GGA-PBEsol gives tetragonal Mg2Rh5SiB2 (P4/mbm, No. 127) a mean linear thermal expansion at 300 K in the full quasi-harmonic approximation by PBEsol of 9.3 10⁻⁶/K and a share of the other modes' expansion at 300 K that stiffening modes cancel, by PBEsol of 0.0 %.